First-principles data

1. Al-site Mn in the Σ5 (210)/[001] symmetric tilt GB of RuAl with the CsCl structure, 0.84 solute atoms per nm²: PBEsol + Landauer transport (remark: the same calculation in r2SCAN missed its lab check on pure metals' clean boundaries; what a magnetic solute adds depends strongly on the functional; may not be converged) spin-up specific resistance 3.58 fΩ m², spin-down specific resistance 3.53 fΩ m²
2. Ru impurity in a Σ7 [-111](321) symmetric tilt boundary of FCC Cu, substituting for Cu, 1.05 solute atoms per nm²: PBEsol + Landauer transport (remark: the same calculation in r2SCAN missed its lab check on pure metals' clean boundaries; what a magnetic solute adds depends strongly on the functional; the functionals differ on the solute's moment; may not be converged; its magnetic state is unsure) spin-up specific resistance 0.654 fΩ m², spin-down specific resistance 0.654 fΩ m²
3. Ni-site Co in the Σ5 (210)/[001] symmetric tilt GB of NiAl with the CsCl structure, 5.45 solute atoms per nm²: r²SCAN + Landauer transport (remark: this method missed its lab check on pure metals' clean boundaries; the solute hardly binds there; the solute's site lies off the boundary plane; what a magnetic solute adds depends strongly on the functional; the functionals differ on the solute's moment; may not be converged) spin-up specific resistance 1.54 fΩ m², spin-down specific resistance 3.59 fΩ m²
4. Mn_Si substitutional defect at the (011) twin boundary of MnP-type NiSi, 1.51 solute atoms per nm²: LDA + Landauer transport (remark: the same calculation in r2SCAN missed its lab check on pure metals' clean boundaries; the solute hardly binds there; the solute's site lies off the boundary plane; what a magnetic solute adds depends strongly on the functional; may not be converged) spin-up specific resistance 4.39 fΩ m², spin-down specific resistance 4.17 fΩ m²
5. Co impurity in a Σ7 [-111](321) symmetric tilt boundary of FCC Ir, substituting for Ir, 1.21 solute atoms per nm²: LDA + Landauer transport (remark: the same calculation in r2SCAN missed its lab check on pure metals' clean boundaries; what a magnetic solute adds depends strongly on the functional; may not be converged) spin-up specific resistance 1.49 fΩ m², spin-down specific resistance 1.46 fΩ m²